First-principles data

ordered RbMgP0.5Sb0.5 in P4mm, No. 99 was studied in PET-MAD-S 1.6 (machine-learned potential), where its Hill-averaged shear modulus G_H equals 18.11 GPa, its Hill Young's modulus E_H equals 43.77 GPa, its c11 equals 63.19 GPa, its c12 equals 6.53 GPa, its c13 equals 13.26 GPa and its c33 equals 37.04 GPa.
Within DFT-HSE06, BaLaAuGa in F-43m is found to have a DOS within ~0.2 eV of E_F of 0.649 states/eV per atom, a Fermi velocity averaged over the Fermi surface of 5.428 10⁵ m/s, a Hill-averaged shear modulus G_H of 19.13 GPa, a Hill Young's modulus E_H of 50.03 GPa, a c11 of 66.40 GPa and a c12 of 31.82 GPa.
Within r2SCAN0, B2NP in Pmc21, No. 26 (+3.6% biaxial strain in the (001) plane) is found to have a computed band gap of 2.61 eV.
Within DFT-r2SCAN, PdAgZn in I4mm, No. 107 (remark: doubtful) is found to have a Fermi velocity averaged over the Fermi surface of 9.456 10⁵ m/s.
GeSi4C4Sn in P3m1 was studied in optB88-vdW, where its DOS within ~0.2 eV of E_F equals 0.134 states/eV per atom.
Within PET-MAD-S 1.6 (machine-learned potential), NbTi2Mo in Fm-3m, No. 225 is found to have a ΔE_f of 0.02 eV atom⁻¹.
Within DFT-r2SCAN, ordered Ga2.5Al0.5N2As in P3m1, No. 156 is found to have a wavenumber of the lowest-lying optical phonon at the Brillouin zone centre (negative if imaginary) of 43.60 cm^-1.
Within DFT-PBEsol, RhAu2Zn3 in P4/mmm, No. 123 is found to have a DOS within ~0.4 eV of E_F of 0.270 states/eV per atom.